Simulation summary

Crystal; Symmetry; Theory; Remark; Result; experimental value
Li2HgGeSe4; I-42m; r2SCAN+rVV10; -; "theoretical minimum direct band gap 1.39 eV; theoretical band gap including spin-orbit coupling 1.27 eV"; Li2HgGeSe4 (orthorhombic, Pmn21): band gap = 2.27 eV
Sr-gehlenite (Sr₂Al₂SiO₇); Cmm2; DFT-HSE06; -; theoretical minimum direct band gap 5.98 eV; Sr2Al2SiO7 (tetragonal, P-421m): optical gap = 5.72 eV (powder, host absorption edge, undoped, diffuse reflectance)
Ga₂Si₂O₇; C2/c; DFT-r2SCAN; -; theoretical minimum direct band gap 4.76 eV; -
Ca5Dy3Mn3Ti5O24; P1; DFT-HSE06; 4f levels left out; theoretical minimum direct band gap 2.32 eV; -